1. Cs2SO4 (Pnma): DFT (LDA) calculated band gap 5.60 eV
2. Cu (Fm-3m): r2SCAN+D4 lattice constant a 3.560 Å; vs lab value: a = 3.615 Å (fcc)